Q: What does RPBE give for tetragonal OsTcO6 (P4/mmm) (under 16 GPa pressure)?
A: The calculated E_gap is 0.00 eV.

Q: What does DFT-r2SCAN give for La2CoIn8 (P4/mmm)?
A: The calculated E_gap is 0.00 eV.

Q: What does PBE+U give for trigonal CsVMo2O8 (P-3m1)?
A: The calculated E_gap is 0.00 eV.

Q: What does HSE06@PBE give for orthorhombic NaIO2H2 (Cmcm)?
A: The calculated E_gap is 3.48 eV.

Experimentally, CuInSe2 (phase not stated) at ambient pressure has a band gap of 1.01 eV (300 K, slightly Cu-poor, about 23% Cu).
Task: estimate the revPBE result for tetragonal CuInSe2 (P-4m2) (under 1 GPa pressure).
Answer: calculated E_gap 0.00 eV

Q: What does DFT (LDA) give for monoclinic NbHf3O8 (P2/m) (uniaxial strain ∥ [010]: +3%)?
A: The calculated E_gap is 0.00 eV.

Task: estimate the PBE+D3 result for hexagonal Cs2Cd3N2Se (P6/mmm).
Answer: calculated E_gap 0.00 eV

Task: estimate the revPBE result for MnRuAs (P-62m) (at 6 GPa).
Answer: calculated E_gap 0.00 eV